{"compound": "2H-MoSe2 (P63/mmc) with V on 2% of the Mo sites (3.2×10²⁰ cm⁻³)", "system": "bulk layered crystal, periodic array of neutral dopants, at the undoped r2SCAN+rVV10 lattice, no spin-orbit coupling", "method": "LAK on r²SCAN+rVV10 geometries", "remark": "not checked against measurements", "penetration of the Fermi level into the valence band of the impurity-free host with as many holes in a uniform negative background [eV]": 0.182}
{"compound": "GaAs (F-43m) with C on 3.12% of the As sites (6.9×10²⁰ cm⁻³)", "system": "periodic array of neutral dopants, at the undoped r2SCAN lattice, no spin-orbit coupling", "method": "r2SCAN", "remark": "not checked against measurements", "EV − EF [eV]": 0.211, "CBM position above EF [eV]": 0.975}
{"compound": "diamond (Fd-3m structure) in which boron substitutes for 1.56% of the carbon atoms (2.8×10²¹ impurities per cubic centimeter)", "system": "periodic charge-neutral doping, pristine r2SCAN lattice constants, SOC not included", "method": "LAK on r²SCAN geometries", "remark": "not checked against measurements", "penetration of the Fermi level into the valence band of the impurity-free host with as many holes in a uniform negative background [eV]": 0.540}
{"compound": "SiGe (F-43m) with Tl on 1.56% of the Ge sites (3.7×10²⁰ cm⁻³)", "system": "ordered alloy, periodic array of neutral dopants, at the undoped r2SCAN lattice, no spin-orbit coupling", "method": "LAK on r²SCAN geometries", "remark": "not checked against measurements", "penetration of the Fermi level into the valence band of the impurity-free host with as many holes in a uniform negative background [eV]": 0.187}